When AuPd12Mn3 (P4/mmm, tetragonal) is calculated with DFT (r2SCAN), the volume is 15.0 Å³ per atom.

When DyCrO3 (Pnma) is calculated with r2SCAN+U (remark: 4f levels left out; 4f moments left out), the gap slope with pressure is 3.3 meV/GPa, the computed gap slope with log volume is -0.69 eV, the log moment slope with log volume is 0.26 and the hydrostatic bulk modulus is 211 GPa.

We ran DFT (r2SCAN) on Ir2Zr2Mg (Immm, orthorhombic) and found that its bulk modulus is 158 GPa.

When KScCu2P2 (P-3m1) is calculated with DFT (r2SCAN), the quadrupole coupling size (Sc) is 0.948 MHz, the highest NQR line (Sc) is 0.203 MHz, the field gradient Vzz (Cu) is 8.59 ×10²¹ V/m², the field gradient's asymmetry (Cu) is 0.00, the quadrupole coupling size (Cu) is 45.7 MHz and the highest NQR line (Cu) is 22.9 MHz.